Simulation summary

Calculations on ReTeSe in P-1 with r²SCAN+rVV10 yield a total magnetic moment per atom of 0.0 Bohr magnetons per atom.

With r²SCAN, we obtain for AgPtAc2 in Pmc21, No. 26 a total magnetic moment per atom of 0.0 Bohr magnetons per atom.

With r²SCAN, we obtain for TiInAsO6 in P312, No. 149 a total magnetic moment per atom of 0.0 Bohr magnetons per atom.

Calculations on MoBiTlO6 in Cm, No. 8 with r²SCAN+U yield a total magnetic moment per atom of 0.0 Bohr magnetons per atom.

With PBEsol, we obtain for NiPrGe in P4/nmm, No. 129 (remark: 4f moments left out) a total magnetic moment per atom of 0.0 Bohr magnetons per atom.

Calculations on Y4Sn3 in I-43d with r²SCAN yield a total magnetic moment per atom of 0.0 Bohr magnetons per atom.

With r²SCAN+rVV10, we obtain for rock-salt YbSe a total magnetic moment per atom of 0.0 Bohr magnetons per atom.

Calculations on ErNiC2 in Amm2 with r²SCAN (remark: 4f moments left out) yield a total magnetic moment per atom of 0.0 Bohr magnetons per atom.

With r²SCAN, we obtain for ZrNd2C2Se in P63/mmc, No. 194 (remark: 4f moments left out) a total magnetic moment per atom of 0.0 Bohr magnetons per atom.

Calculations on LuOsGe in Pnma with r²SCAN yield a total magnetic moment per atom of 0.0 Bohr magnetons per atom.

With r²SCAN, we obtain for BaKAs in F-43m, No. 216 a total magnetic moment per atom of 0.0 Bohr magnetons per atom.

Calculations on rock-salt BiLa with PBEsol yield a total magnetic moment per atom of 0.0 Bohr magnetons per atom.

With LDA, we obtain for Cr4VGe3 in I4/mcm, No. 140 a total magnetic moment per atom of 0.0 Bohr magnetons per atom.

Calculations on Ge2As2S in Cc, No. 9 with r²SCAN+rVV10 yield a total magnetic moment per atom of 0.0 Bohr magnetons per atom.

With r²SCAN+rVV10, we obtain for HoTe3 in Cmcm, No. 63 (remark: 4f moments left out) a total magnetic moment per atom of 0.0 Bohr magnetons per atom.

With r²SCAN, we obtain for Cu13Sc2Ba2 in P-3m1, No. 164 a total magnetic moment per atom of 0.0 Bohr magnetons per atom.